Computed values

trigonal CMoNNb (No. 156), neutral Vac(Mo) center, simulation box of 36 atoms by DFT-PBE => electronic density of states near the Fermi level (within about 0.4 eV) 0.415 states/eV per atom
(0001)-oriented beta-N4Si3 surface, 4.4 Å thin film by DFT-PBE => VBM depth below vacuum 5.8 eV
trigonal AlGaIn2Sb4 (No. 156), Zn(In) center (site 2 of 2), 1 out of 8 by DFT-PBE (remark: doubtful) => substitutional energy 0.1 eV
orthorhombic Mo2NbO8Ta (No. 35) by DFT-r2SCAN (remark: doubtful: it includes the strain energy of another functional's geometry) => ΔE_f -2.5 eV atom⁻¹
trigonal Al2CaSi2 (No. 164), neutral Vac(Ca) center, referenced to the elemental phases, 30 atoms per supercell, biaxial ε_∥ = +1% in (0001) by DFT-PBEsol (remark: doubtful: it includes the strain energy of another functional's geometry) => E_form 3.7 eV
(11-20)-oriented rhombohedral C2NbZr surface (No. 166), 8.0 Å thin film by DFT-r2SCAN => electronic density of states near the Fermi level (within about 0.2 eV) 0.268 states/eV per atom
NiAs-type ScTe, vanadium substitutional on Sc, 1-in-18 doping, with +1% equibiaxial strain parallel to (0001) by DFT-r2SCAN => electronic density of states near the Fermi level (within about 0.4 eV) 0.676 states/eV per atom, spin polarization near the Fermi level 3.76 %, total magnetic moment per cell 2.87 Bohr magnetons, maximum spin magnetic moment on a single atom 2.552 Bohr magnetons
ScInN2 (P4/nmm), neutral N vacancy (next to 1 In and 5 Sc), 32-atom cell by DFT-PBEsol (remark: doubtful) => total magnetic moment per cell 0.339 Bohr magnetons, maximum spin magnetic moment on a single atom 0.055 Bohr magnetons
ZnGeBr6 (R3), sheet, 5 layers by DFT (LDA) (remark: doubtful) => VBM depth below vacuum 7.1 eV
cristobalite-type BPO4 (I-4), Si substituting for B, 1 in 5 by DFT-r2SCAN (remark: doubtful) => substitutional energy 3.8 eV
monoclinic Be2CdSe2Te2Zn (No. 8) by DFT-r2SCAN => cell volume per atom 24 Å³ per atom
SiO2 (Cc), (010) surface, 4.4 Å film by RPBE => E_vac − E_CBM 2.0 eV; vs experimental value: SiO2 (amorphous): electron affinity = 0.9 eV (298 K)
(100)-oriented orthorhombic TaV surface (No. 65), 8.0 Å thin film by DFT-PBE => surface energy 2.4 J/m2
(110)-oriented zinc blende AlP surface, 9.7 Å thin film by DFT-r2SCAN (remark: doubtful: it includes the strain energy of another functional's geometry) => surface energy 1.1 J/m2
trigonal ordered Si0.5Ge0.5 (No. 156) by revTPSS => calculated maximum gap around the Fermi energy 0.408 eV, calculated highest occupied to lowest unoccupied eigenvalue gap 0.408 eV; vs experimental value: Si0.5Ge0.5 (alloy, amorphous): optical gap = 1.43 eV (film, hydrogenated a-Si,Ge:H, about 50 at.% Ge, magnetron sputtered, Tauc plot)
monoclinic Ag2O4SiZn (No. 7), Ga(Si) center, 1 out of 4 by DFT-r2SCAN => substitutional energy 4.9 eV
trigonal Ni2PS6Sb (No. 157), neutral Sb(Ni) center, simulation box of 30 atoms by rev-vdW-DF2 (remark: doubtful) => total magnetic moment per cell 2.921 Bohr magnetons
monoclinic Ge4Si3 (No. 8), neutral Vac(Ge) center (site 6 of 8), 42-site supercell, μ_Ge at the Ge-rich limit by RPBE (remark: doubtful: it includes the strain energy of another functional's geometry) => E_form 1.5 eV
Cd2PCl (P3m1) by DFT-r2SCAN => ΔE_f -0.5 eV atom⁻¹
(110)-oriented tetragonal LaNaO2 surface (No. 141), 10.2 Å thin film by HSEsol => calculated VBM–CBM gap 3.1 eV
rhombohedral GeSb2Te4 (No. 166), Bi(Sb) center, 1 out of 8 by DFT-PBEsol => electronic density of states near the Fermi level (within about 0.4 eV) 0.425 states/eV per atom
tetragonal BrCl5Cs2Ti (No. 107) by optB88-vdW => cell volume per atom 30 Å³ per atom
cubic BaO6SrTi2 (No. 225) by DFT-HSE06 (remark: doubtful: it includes the strain energy of another functional's geometry) => mixing energy relative to SrTiO3 and BaTiO3 in the Pm-3m structure 8.048 meV atom⁻¹
trigonal Al3As4Ga3P2 (No. 156), Sn(Al) center (next to 1 As and 3 P), 1 out of 9 by DFT-PBE (remark: doubtful: it includes the strain energy of another functional's geometry) => substitutional energy 1.6 eV
cubic perovskite CdCsF3 (No. 221), neutral Vac(Cs) center, simulation box of 40 atoms by DFT-PBE => average outward relaxation of the first-neighbor shell around the defect 0.105 Å, largest displacement of a host atom 0.105 Å
(100)-oriented tetragonal Bi2O2S surface (No. 139), 7.6 Å thin film by HSE06@PBE => calculated lowest direct bandgap 2.581 eV
(111)-oriented cubic NiTi2 surface (No. 225), 16.7 Å thin film by DFT (LDA) (remark: doubtful: it includes the strain energy of another functional's geometry) => surface energy 1.7 J/m2
(10-10)-oriented wurtzite AsGa surface (No. 186), 3.5 Å thin film by DFT-PBE => avg. NN distance r_NN 2.457 Å, film thickness t from the outermost nuclear positions 1.860 Å, shortest interatomic distance 2.457 Å
trigonal Ni2Pd (No. 164) by DFT-PBEsol => electronic density of states near the Fermi level (within about 0.2 eV) 1.646 states/eV per atom, mean carrier speed at the Fermi energy 2.579 10⁵ m/s, spin polarization near the Fermi level -77.41 %, maximum spin magnetic moment on a single atom 0.786 Bohr magnetons, Hill-averaged shear modulus G_H 86.74 GPa, polycrystalline Young's modulus (Hill) 228.7 GPa
orthorhombic CN3Ti4 (No. 47), Cl(N) center (site 2 of 2), 8.33% Cl doping by DFT (LDA) => lattice parameter along the a axis 3.005 Å, b lattice parameter 4.244 Å, length of lattice vector c 6.020 Å, avg. dopant–NN distance (6 neighbors) 2.323 Å, lattice volume change on a per-atom basis 3.763 %
monoclinic Al2CdS4 (No. 5) by DFT-PBEsol (remark: doubtful) => harmonic average of the effective mass of holes over crystal directions 1.962 m_e
(100)-oriented tetragonal PbPd2Y2 surface (No. 127), 3.9 Å thin film by DFT-PBEsol => surface energy 1.4 J/m2